Calculations on the reaction Ni(tmeda)Cl2(g) + 8/3 SiH3N(CH3)2(g) → NiSi2(s) + tmeda(g) + 2/3 SiHCl3(g) + 8/3 HN(CH3)2(g) + 7/3 H2(g) (tmeda: tetramethylethylenediamine) with ωB97M-V with measured sublimation enthalpies and rev-vdW-DF2's formation energy of the solid (remark: this method missed its lab check) yield a reaction enthalpy at 298 K of -0.91 eV.

Calculations on a Ga dangling bond with two Sb and one O back-bond near the Al2O3/Ga-terminated GaSb(001) interface (0.2 Å into the GaSb from interface 1, the upper cation-terminated (001) face of GaSb against Al2O3, total charge 0, reaction: Ga• + HF → Ga-F + H) with r²SCAN+rVV10 (remark: one path at one site in one model; the released atom ends up bonded, not free; an end point may not be fully relaxed; a higher saddle may be missing; more than one step, with one saddle converged; not checked against measurements) yield an energy of the transition state relative to the neutral dangling bond alone and HF in the gas of 0.40 eV.

Calculations on the reaction Al(iPr-amd)(C2H5)* → Al(iPr-amd)* + C2H5* on Al-terminated NiAl(100) (iPr-amd: N,N'-diisopropylacetamidinate) with RPBE//rev-vdW-DF2 (remark: this method puts whole depositions too far uphill) yield a reaction energy (each species adsorbed separately) of -0.01 eV.

Calculations on C on Si's site next to interstitial H in alpha-quartz SiO2 (P3221) (net spin 1 μB at charge 0 and 0 μB at charge -1, in a metastable form at charge 0) with HISS (remark: one charge is never the lowest (negative U); such values missed their lab check) yield a vertical emission energy if radiative (electron capture at charge 0) of 0.41 eV, a vertical photoionization energy (electron release from charge -1) of 6.17 eV, a vertical emission energy if radiative (hole capture at charge -1) of 2.80 eV and a vertical photoionization energy (hole release from charge 0) of 8.57 eV.

Calculations on the reaction TiCpCl3(g) + 7/2 SiH2I2(g) → TiSi2(s) + 3/2 SiCl2(g) + 5/2 C2H2(g) + 7/2 H2(g) + 7 I(g) with r²SCAN+rVV10//rev-vdW-DF2 (remark: this method missed its lab check, putting depositions too far uphill) yield an electronic reaction energy of 21.36 eV, a reaction free energy with each gas at 1 bar (200 °C) of 15.33 eV, a reaction free energy with each gas at 1 bar (300 °C) of 14.15 eV and a reaction free energy with each gas at 1 bar (400 °C) of 12.97 eV.

With HSE06-D3(BJ)//r²SCAN+rVV10, we obtain for the reaction Ga(CH3)2* → GaCH3* + CH3(g) (desorption of a radical) at a surface P atom on otherwise bare GaP(110) (slab model with a 1.25 nm² lateral cell) (remark: not checked against measurements) a desorption energy of 2.82 eV.

Calculations on H at an interstitial site complexed with Sn at the Hf position in monoclinic HfO2 (#14) (μ_tot(q = -1) = 0 μB, μ_tot(q = -2) = 1 μB, q = -1 in a metastable atomic configuration) with DD-r²SCAN (remark: one charge is never the lowest (negative U); the pair isn't bound at some charges) yield a transition level above valence band (-1/-2) of 5.48 eV and a transition level below conduction band (-1/-2) of 1.10 eV.

Calculations on (Mg, Ta)-codoped t-ZrO2 (P42/nmc) with dopants on 6.25% and 12.5% of cation sites, respectively (zero stress, one Zr26Ta4Mg2O64 special quasirandom structure (SQS)) with DFT-LDA (remark: the same calculation in r2SCAN+rVV10 missed its lab check) yield a mean static permittivity (at fixed strain) of 49.1, a lowest principal static permittivity (at fixed strain) of 20.7, a middle principal static permittivity (at fixed strain) of 54.6 and a highest principal static permittivity (at fixed strain) of 72.1.

Calculations on Au at the Ga position in β-Ga2O3 (#12) (charge -1, spin 1/2, on the Ga site with 6 O at a mean 2.00 Å, about C1 symmetry, nucleus: O with 2 Ga at 1.81 to 1.91 Å and 1 Au at 2.15 Å, 2.15 Å from the atom with the most spin) with PBEsol on HSE06 geometries yield an isotropic ¹⁷O hyperfine coupling a of -62.6 MHz, an axial ¹⁷O hyperfine coupling b (A∥ = a + 2b) of -21.0 MHz, a quadrupole coupling eQVzz/h of ¹⁷O of 5.36 MHz and a net spin on the atom (in its Voronoi cell) of 0.133 electrons.

Calculations on Ni on Ge's site in rutile GeO2 (P42/mnm) (charge -1, spin 1/2, about D2h symmetry, nucleus: O with 2 Ge at 1.81 Å and 1 Ni at 2.00 Å, 2.0 Å from the atom with the most spin, mean of 2 alike) with HSE06 hybrid DFT yield a net p spin on the atom (in its PAW sphere) of 0.052 electrons.

Calculations on Cd on Ga's site next to In on Ga's site in wurtzite GaN (P63mc) (charge 0, spin 1/2, about Cs symmetry, nucleus: N with 2 Ga at 1.89 Å, 1 In at 2.11 Å and 1 Cd at 2.14 Å, 3.39 Å from the atom with the most spin) with r²SCAN on HSE06 geometries (remark: in a test radical the isotropic part was over 25% off the all-electron value) yield an isotropic ¹⁴N hyperfine coupling a of 10.1 MHz and an axial ¹⁴N hyperfine coupling b (A∥ = a + 2b) of 7.43 MHz.

Calculations on the reaction Cu(hfac)(vtms)* → Cu(CF3C(O)CC(CF3)O)(vtms)* + H* on Al/Cu-terminated θ-CuAl2(101) (hfac: hexafluoroacetylacetonate, vtms: vinyltrimethylsilane, SiC5H12) with harmonic transition-state theory on optB88-vdW//rev-vdW-DF2 (remark: the same calculation in rev-vdW-DF2 missed its lab check on barriers; a bond is so stretched that an adsorbate may be little more than its pieces; a much lower path may exist) yield a log10 of the backward rate constant in s⁻¹ (300 °C, per site at unit coverages) of -0.5.

Calculations on SiH2(NEt2)2 adsorbed on bare Ta(110) (coverage 0.81 per nm², reacted: split into SiC8H21N2 (on Ta) and H (on Ta), 1 Si-H bond opened) with vdW-DF2 (remark: the same calculation in r2SCAN+rVV10 missed its lab check; other products may be lower) yield a reactive adsorption energy from the gas (negative if exothermic) of -2.16 eV.

Calculations on an ordered monolayer of the sulfonic acid C6H6O3S (R-SO3H → RSO3* + ½ H2, R = phenyl) on pristine RuAl(110) (molecular coverage 3.19 nm⁻², 2 per periodic cell) with optB88-vdW on rev-vdW-DF2 geometries (remark: not checked against measurements; r2SCAN+rVV10's magnetism here may be an artefact; a ring has leant over, and binds through its carbons) yield a reaction energy per molecule (from the uncoated surface and the gas, negative if favourable) of -2.10 eV.

Calculations on the band of the scissor of SiH2 bonded to N and O (mixed with the C-C stretch of CH3 bonded to C; one mode per cell) at the reacting site before the step O-H* + O-SiH2(NEt2)* → (O)2SiH2* + HNEt2 (earlier: SiH2(NEt2)2 binds at O-H and loses NEt2 as HNEt2) on amorphous InGaZnO4 with a surface OH density of 6.9 nm⁻² (computational cell 1.2 nm² in area) with r²SCAN+rVV10 (remark: one small patch, and a learned potential made the glass) yield a share of the named motion in the band of 17 %.

With r2SCAN meta-GGA, we obtain for In diffusion by exchange with a vacancy in tantalum nitride TaN (#189) (on the Ta sublattice, in a pair with one Ta vacancy) (remark: this method missed its lab check; may not be converged with the cell's size) an activation energy of diffusion at a fixed vacancy concentration of 4.57 eV.

Calculations on the etch step *Al + *OH + HCl(g) + H2O(g) → *Al-Cl + H2O(g) + H2O(g) (HCl turning OH into H2O, with H2O as the proton's relay) on α-Al2O3(1-102) hydroxylated to 4.1 terminal OH and 4.1 bridging OH per nm² (simulation box with 1.22 nm² in-plane area) with RPBE//r²SCAN+rVV10 (remark: not checked against measurements; a better way to the gas may need less; the path is probably at a poor site) yield a desorption energy of both gaseous products of 1.02 eV.

Calculations on H at an interstitial site complexed with Ge at the Y position in cubic Y2O3 (#206) (charge 0, on the Y site with 6 O at 2.28 Å, atom: Ge with 3 O at 1.89 to 2.00 Å, part of the defect) with r²SCAN ΔSCF (remark: such values missed their lab check) yield a core-level Ge 2p binding-energy shift (relative to Ge on Y's site at charge +1) of -1.43 eV, an initial-state part of the Ge 2p shift (relative to Ge on Y's site at charge +1) of -1.25 eV and a final-state (screening) part of the Ge 2p shift (relative to Ge on Y's site at charge +1) of -0.18 eV.

With HSE06 on r²SCAN+rVV10 geometries, we obtain for a (111) superlattice of perovskite BaTiO3 and CaTiO3 (3 and 1 cation planes in turn, stress-free) (remark: not checked against measurements) an energy relative to 0.75 perovskite BaTiO3 + 0.25 perovskite CaTiO3 of 108.7 meV per formula unit.

With r2SCAN meta-GGA, we obtain for a regular Si-O bond near the interface of SiO2 on the polar faces of GaN (1.3 Å into the amorphous SiO2 from interface 1, the Ga face, (0001), of GaN against SiO2, total charge 0, reaction: among the atoms of Si-O + HCl, a step that breaks O-H and forms O-H) (remark: one path at one site in one model; a more direct path may be much lower; only H's modes are counted; not checked against measurements) a zero-point correction to the forward barrier (with hydrogen) of -0.119 eV, a zero-point correction to the forward barrier (with deuterium) of -0.084 eV, a zero-point correction to the reverse barrier (with hydrogen) of -0.112 eV, a zero-point correction to the reverse barrier (with deuterium) of -0.079 eV, a zero-point correction to the reaction energy (with hydrogen) of -0.007 eV and a zero-point correction to the reaction energy (with deuterium) of -0.005 eV.

Calculations on P42/nmc-phase ZrO2 whose cation sites are 12.5% Al and whose O sites are 3.12% vacant, the vacancies compensating the dopant (polar-phase (001) in-plane lattice, ε∥ = +2%, this phase in its lowest-energy epitaxial orientation, single quasirandom Zr28Al4O62 supercell) with HSE06 on r²SCAN+rVV10 geometries (remark: not checked against measurements; the tetragonal cell is distorted, and is tetragonal only on average) yield a calculated band gap (counting any defect levels) of 5.4 eV.

Calculations on a Zn atom (neighbours O at 1.95, 1.97, 2.03 and 2.07 Å; nearest metal Zn at 2.88 Å; 2.66 Å from the defect) at interstitial H (charge +1; as a hydroxyl; nearest metals In at 2.6 Å, Zn at 2.7 Å, In at 2.7 Å, Ga at 2.7 Å and In at 3.0 Å) in In-Ga-Zn oxide (amorphous, 2:1:2 metal atomic ratio) with LAK ΔSCF on r²SCAN geometries (remark: not checked against measurements; a learned potential made the glass; without the cell's charged background, about 0.2 eV higher per unit of positive charge) yield a core-level Zn 2p binding-energy shift (relative to its element's mean in the defect-free film) of 0.66 eV.

Calculations on an O atom (neighbours Ga at 1.81 Å (which has 4 O), Ga at 1.83 Å (4 O), Ga at 2.23 Å (5 O)) in Ga-Zn-O in the amorphous phase (Ga:Zn at. ratio 5:1) (defect-free, melt-quenched sample 6, broadened by 1 eV, energy scale aligned to the experimental peak of ZnO) with r²SCAN with half a core hole (remark: such values missed their lab check; a learned potential made the glass) yield an onset of the O K-edge absorption (where the cross-section reaches 0.25 Mb) of 532.43 eV, a centroid of the O K-edge absorption (over 528 to 548 eV) of 539.01 eV, a peak energy of the O K-edge absorption (1st of 4 peaks) of 536.0 eV, a peak energy of the O K-edge absorption (2nd of 4 peaks) of 538.0 eV, a peak energy of the O K-edge absorption (3rd of 4 peaks) of 540.7 eV and a peak energy of the O K-edge absorption (4th of 4 peaks) of 545.6 eV.

With HSE06 hybrid DFT, we obtain for missing O atom near the interface of amorphous La2O3 with amorphous HfO2 (d = 4.1 Å from interface 2 into a-HfO2, local coordination 3 × Hf) (remark: one site in one model) a net spin moment (charge state -1) of 1 μB, a shortest distance across the vacancy, Hf-Hf (charge state -1) of 3.25 Å and a largest Hirshfeld spin of one atom, on Hf (charge state -1) of 0.22 μB.